Computed values

Q: What does DFT-r2SCAN give for SnInSc [Cmcm, no. 63]?
A: The N(EF) including spin-orbit coupling is 0.52 per eV per atom.

Q: What does DFT-r2SCAN give for Zr3NiPdAuAl3 [P-6]?
A: The N(EF) including spin-orbit coupling is 0.50 per eV per atom.

Q: What does DFT-r2SCAN give for IrNi2Fe [I-4m2, no. 119]?
A: The N(EF) including spin-orbit coupling is 0.81 per eV per atom and the cohesive energy including spin-orbit coupling is 5.11 eV per atom.

Q: What does DFT-r2SCAN give for Rh3Ta4 [P6/mmm, no. 191]?
A: The N(EF) including spin-orbit coupling is 0.64 per eV per atom and the cohesive energy including spin-orbit coupling is 6.96 eV per atom.

Q: What does DFT-r2SCAN give for Ga4IrNiSr2 [Amm2, no. 38]?
A: The N(EF) including spin-orbit coupling is 0.45 per eV per atom.

Task: estimate the DFT-r2SCAN result for Mn2AuC [P63/mmc].
Answer: N(EF) including spin-orbit coupling 0.37 per eV per atom

Q: What does r²SCAN+rVV10 give for Y3GeTe2 [Immm, no. 71]?
A: The N(EF) including spin-orbit coupling is 0.32 per eV per atom.

Q: What does DFT-r2SCAN give for Sn2Al3CoZr3 [P-62m, no. 189]?
A: The N(EF) including spin-orbit coupling is 0.34 per eV per atom.

Task: estimate the DFT-r2SCAN result for GaZn6Au10 [P-31m, no. 162].
Answer: N(EF) including spin-orbit coupling 0.27 per eV per atom

Task: estimate the DFT-r2SCAN result for AlCrTaC [P63mc, no. 186].
Answer: N(EF) including spin-orbit coupling 0.34 per eV per atom and cohesive energy including spin-orbit coupling 5.86 eV per atom

Task: estimate the DFT-r2SCAN result for Au2Pd4Hf [P1, no. 1].
Answer: N(EF) including spin-orbit coupling 0.30 per eV per atom

Task: estimate the DFT-r2SCAN result for Ir4BaGe6 [Fmm2, no. 42].
Answer: N(EF) including spin-orbit coupling 0.16 per eV per atom

Task: estimate the DFT-r2SCAN result for Sr2Ag3AuSn4 [P-4m2].
Answer: N(EF) including spin-orbit coupling 0.38 per eV per atom

Task: estimate the DFT-r2SCAN result for MnIrPtGa [I-4m2].
Answer: N(EF) including spin-orbit coupling 0.20 per eV per atom

Task: estimate the r²SCAN+rVV10 result for Na3CuSb3 [C2/m].
Answer: N(EF) including spin-orbit coupling 0.23 per eV per atom

Q: What does DFT-r2SCAN give for PtMg3Y3Ge2 [P-62m, no. 189]?
A: The N(EF) including spin-orbit coupling is 0.28 per eV per atom.

Q: What does DFT-r2SCAN give for Co9ThSi2 [I41/amd, no. 141]?
A: The N(EF) including spin-orbit coupling is 0.68 per eV per atom.

Task: estimate the DFT-r2SCAN result for Ti3Pd4Sn2 [P-3m1].
Answer: N(EF) including spin-orbit coupling 0.45 per eV per atom

Task: estimate the r²SCAN+rVV10 result for WTa2Te2Se4 [P3m1, no. 156].
Answer: N(EF) including spin-orbit coupling 0.40 per eV per atom

Q: What does DFT-r2SCAN give for SnMg5Y6 [Cmmm, no. 65]?
A: The N(EF) including spin-orbit coupling is 0.88 per eV per atom.

Q: What does DFT-r2SCAN give for GaIrZr [Pnma, no. 62]?
A: The N(EF) including spin-orbit coupling is 0.50 per eV per atom.

Task: estimate the DFT-r2SCAN result for InIrRuHf [F-43m, no. 216].
Answer: N(EF) including spin-orbit coupling 0.09 per eV per atom

Q: What does DFT-r2SCAN give for SnZr6Sb2 [P-62m, no. 189]?
A: The N(EF) including spin-orbit coupling is 0.28 per eV per atom.

Task: estimate the DFT-r2SCAN result for Cu4Au3Al [P4/mmm].
Answer: N(EF) including spin-orbit coupling 0.28 per eV per atom

Q: What does r²SCAN+rVV10 give for LaSrTe2 [R-3m, no. 166]?
A: The N(EF) including spin-orbit coupling is 0.50 per eV per atom.

Q: What does r²SCAN+rVV10 give for La4CTe2S [P2/m, no. 10]?
A: The N(EF) including spin-orbit coupling is 0.37 per eV per atom.

Q: What does DFT-r2SCAN give for Mg3Au2Sn [P4/mmm]?
A: The N(EF) including spin-orbit coupling is 0.32 per eV per atom.

Task: estimate the r²SCAN+rVV10 result for La3SrTe4 [Cmmm, no. 65].
Answer: N(EF) including spin-orbit coupling 0.56 per eV per atom

Task: estimate the DFT-r2SCAN result for AuCuPt [I4mm, no. 107].
Answer: N(EF) including spin-orbit coupling 0.42 per eV per atom

Task: estimate the DFT-r2SCAN result for CaPt4Sn12 [Im-3].
Answer: N(EF) including spin-orbit coupling 0.48 per eV per atom

Task: estimate the r²SCAN+rVV10 result for GaCu2Te3 [Cc, no. 9].
Answer: N(EF) including spin-orbit coupling 0.39 per eV per atom

Q: What does DFT-r2SCAN give for Sn2Au4Ca3 [C2/m, no. 12]?
A: The N(EF) including spin-orbit coupling is 0.37 per eV per atom.